{"formula": "SiH₃SiH₂ adsorbed on the Co/Si termination of CoSi₂(110)", "xc": "rev-vdW-DF2", "remark": "a bond is so stretched that an adsorbate may be little more than its pieces", "shortest adsorbate-surface Si-Si bond length [Å]": 2.34, "d(Si_ads–Co_surf), shortest [Å]": 2.34, "d(H_ads–Co_surf), shortest [Å]": 1.53, "longest Si–H bond in the adsorbed species [Å]": 1.75, "d_Si–Si of the adsorbed species [Å]": 2.41}
{"formula": "SiCl₃CH₂CHCH₂ on Ni-terminated δ-Ni₂Si(100), indexed with b < a < c", "xc": "r2SCAN+rVV10//rev-vdW-DF2", "remark": "the same calculation in rev-vdW-DF2 missed its lab check", "Ead (negative = bound) [eV]": -2.02, "energy of formation from CH₄(g), SiH₄(g), HCl(g) and H₂(g) [eV]": -1.36}
{"formula": "aqueous equilibrium [SbCl3(OH)]⁻ + Cl⁻ + H⁺ ⇌ [SbCl4(H2O)]⁻", "xc": "PBE0-D3(BJ)/SMD//B3LYP-D4 with no outer waters and a literature proton hydration energy", "remark": "not checked against measurements, and ωB97M-V/SMD's mean absolute error on binding constants is 8.1 log units", "log10(Keq) at T = 25 °C": 6.5}
{"formula": "gaseous CoCl2(NH3)", "xc": "r2SCAN-D4//PBE0-D3(BJ)", "EBS(MS = 1/2) − E(S = 3/2) [kJ/mol]": 52.3}
{"formula": "single Rh vacancy on RhSi(100) (B20 phase, Rh/Si termination)", "case": "unreconstructed surface, lowest-energy termination", "xc": "RPBE", "remark": "the same calculation in r2SCAN missed its lab check on pure metals' adatoms", "migration energy along the faster of two perpendicular surface directions [eV]": 1.93, "activation energy of diffusion, formation plus migration (along the faster of two perpendicular surface axes, stoichiometric crystal at 300 °C) [eV]": 2.94, "barrier height for defect migration along the slower of two perpendicular surface axes [eV]": 1.96, "activation energy of diffusion, formation plus migration (along the slower of two perpendicular surface axes, stoichiometric crystal at 300 °C) [eV]": 2.98}
{"formula": "oxidation of the Si–Ge bond in Si(OSiH₃)(GeH₃)₂-GeH₃ (a cluster model of native-oxide-covered SiGe) by aqueous H₂O₂", "case": "3 extra explicit H2O, [etchant] = 1 M, multistep oxidation pathway", "xc": "r2SCAN-D4/SMD//B3LYP-D4", "remark": "this method missed its lab check; in ωB97M-V/SMD it lies below a neighboring minimum, so is no barrier from that side", "free energy of activation from the separated reactants to the first transition state at 25 °C (Si–O bond formation with 2 hydrogen transfers) [kJ/mol]": 66.6}
{"formula": "Mg-V co-doped h-BN-like AlN (4.17% Mg, 2.08% V of cation sites), constrained to be planar", "case": "relaxed lattice parameters and positions (zero stress), one Al₄₅Mg₂VN₄₈ SQS, no configurational averaging", "xc": "DFT-PBEsol", "remark": "not checked against measurements", "energy relative to the wurtzite phase [meV per formula unit]": 153.4}
{"formula": "amorphous HfO₂ with 6.7 OH per 100 Å² of surface", "case": "reaction O-[C4H12NSi]* + Hf(OtBu)4 → O-Hf(OtBu)3* + [C4H12NSi]OtBu (Hf(OtBu)4 = tetrakis(tert-butoxo)hafnium) at a full inhibitor layer of bis(dimethylamino)dimethylsilane (bound by SiMe2(NMe2)2 + H* → SiC4H12N* + C2H7N; 1.7 per nm²), less one molecule per cell,, A = 1.19 nm², P = 10 Pa", "xc": "transition-state theory on rev-vdW-DF2//r2SCAN+rVV10", "remark": "not checked against measurements; crowded by its periodic images; from a constrained structure, not a true saddle; one patch of a glass that a learned potential made; with estimated vibrations", "log10 of the net turnover frequency in s⁻¹ at 150 °C, neglecting competing reactions": -10.6, "log10 of the net turnover frequency in s⁻¹ at 250 °C, neglecting competing reactions": -10.0, "log10 of the net turnover frequency in s⁻¹ at 350 °C, neglecting competing reactions": -9.6}
{"formula": "ZrHfO₄", "sg": "Pc", "case": "vacancy-tungsten pair (V_Hf–W_Hf), polar orthorhombic phase, Hf and Zr in alternate (001) planes, charge -2, atom: O with 1 W at 1.77 Å and 1 Zr at 2.29 Å, 1.8 Å from the defect", "xc": "DFT-r2SCAN", "ground-state Bader charge of O [e]": -1.00, "O Bader charge variation ΔQ with respect to the perfect lattice [e]": 0.32}
{"formula": "beta-Si₃N₄", "case": "vacancy-titanium pair (V_N–Ti_Si), charge -2, spin 1/2, on the N site with 3 Si at a mean 1.74 Å, about Cs symmetry, nucleus: Si with 4 N at 1.67 to 1.75 Å, 2.99 Å from the atom with the most spin, mean of 2 alike", "xc": "PBEsol on HSE06 geometries", "spin density integrated over the atom's Voronoi cell [electrons]": 0.003}
{"formula": "gaseous MoCl3(NEtMe)⁻", "case": "quartet, anion of: trichloro(ethylmethylamido)molybdenum", "xc": "ωB97X-D3(BJ)", "vibrational zero-point energy [eV]": 3.104}
{"formula": "step in which adsorbed Rh(CH₂CHCHCH₂) and adsorbed O react to give adsorbed Rh(CH₂CHCCH₂) and adsorbed OH on Rh(111)", "xc": "optB88-vdW//rev-vdW-DF2", "remark": "this method puts whole depositions too far uphill", "ΔE_rxn (species adsorbed separately) [eV]": 0.24}
{"formula": "Ge-Ge scission by HF₂⁻(aq) (Ge model cluster: GeH(GeH₃)F-GeH₃)", "case": "associative pathway, 3 additional explicit waters, etchant concentration 1 mol/L", "xc": "r2SCAN-D4/SMD//B3LYP-D4", "remark": "this method missed its lab check; the change with temperature is unreliable; ωB97M-V's barriers for Ge and SiGe are far above those from measured etch rates", "per-bond log10 TST rate (rate in s⁻¹) for 1 M etchant at T = 80 °C": -8.1}
{"formula": "gaseous SnBr3", "case": "name: tin tribromide", "xc": "ωB97M-V//ωB97X-D3(BJ)", "remark": "not checked against measurements", "IP_vert [eV]": 9.10, "adiabatic ionisation energy [eV]": 8.26, "vertical EA [eV]": 3.29, "adiabatic electron affinity Eea [eV]": 4.01, "anion VDE [eV]": 4.41}
{"formula": "clean (110) facet of Mo", "case": "reaction TaCl5 → TaCl2* + Cl* + Cl* + Cl* (in which further bonds part too), lateral cell area: 1.12 nm²", "xc": "r2SCAN+rVV10", "remark": "not checked against measurements; other bonds change too", "reaction energy before product desorption, relative to the separated reactants, with the surface annealed [eV]": -5.53}
{"formula": "reaction MoH(CO)₃(g) + e⁻ → MoH(CO)₂⁺(g) + CO(g) + 2e⁻", "xc": "ωB97M-V//ωB97X-D3(BJ)", "remark": "not checked against measurements; a ground state's spin is unsure", "thermodynamic threshold (T = 0 K) [eV]": 8.65}